Computed values

compound; space group; system; theory; result
AlPdLu; P-62m; (10-10) face, slab thickness = 18.6 Å; BEEF-vdW; E_vac − EF 3.5 eV
FeMo2Ta3; P4/mmm; (110) face, slab thickness = 6.7 Å; HSE06; computed E_gap 0.0 eV